First-principles data

| crystal | symmetry | case | method | cell volume per atom [Å³ per atom] |
|---|---|---|---|---|
| BaNb5O8 | P4/m | -0.75% isotropic strain within the (001) plane | DFT (PBEsol) | 12.5 |